When LaYSc2O6 (No. 8) is calculated with LDA, the direction-averaged hole mass mh (harmonic mean) is 1.786 m_e.
We ran GGA-PBE on BaPbHf2O6 (No. 38) (remark: doubtful) and found that its direction-averaged hole mass mh (harmonic mean) is 1.664 m_e.
When zinc-blende GaP (F-43m) is calculated with TASK, the direction-averaged hole mass mh (harmonic mean) is 0.244 m_e. As measured, GaP (F-43m) has a hole mass of 0.67 m_e (300 K).
We ran WC on LiCuTa2O6 (No. 146) (remark: doubtful) and found that its direction-averaged hole mass mh (harmonic mean) is 3.352 m_e.
We ran GGA-PBEsol on InGa2N3 (No. 156) (+1.2% axial strain in the [1-100] direction) and found that its direction-averaged hole mass mh (harmonic mean) is 0.196 m_e, its strain energy is 1.157 meV/atom and its uniaxial stress (tension positive) is 2.539 GPa.
We ran r²SCAN on HfZrGe2O8 (Amm2) (on the lattice of HfZrTi2O8) and found that its direction-averaged hole mass mh (harmonic mean) is 2.062 m_e.
We ran GGA-PBEsol on a sheet of WMoS4 (+1.5% uniaxial strain in its plane, at right angles to a shortest lattice vector) (remark: doubtful) and found that its direction-averaged hole mass mh (harmonic mean) is 0.473 m_e.
When Ge9Si (R3m) (-0.5% biaxial strain in the (0001) plane) is calculated with GGA-PBEsol (remark: doubtful: the gap is so narrow that the bands may be inverted), the direction-averaged hole mass mh (harmonic mean) is 0.039 m_e.
When ordered AlP0.25As0.5Sb0.25 (No. 6) is calculated with PBE+D3(BJ), the direction-averaged hole mass mh (harmonic mean) is 0.364 m_e.
When Ga2O3 (Pbcn) (+2.4% biaxial strain in the (001) plane, other dimensions held) is calculated with GGA-PBEsol, the direction-averaged hole mass mh (harmonic mean) is 1.706 m_e, the strain energy is 15.98 meV/atom and the ⟨σ∥⟩ (tension positive) is 11.08 GPa.
We ran WC on a two-dimensional (2D) nanosheet of CdBiO2Cl and found that its direction-averaged hole mass mh (harmonic mean) is 3.040 m_e.
When beta-quartz silica (-1.2% equibiaxial strain in (10-10)) is calculated with r²SCAN (remark: doubtful), the direction-averaged hole mass mh (harmonic mean) is 2.451 m_e.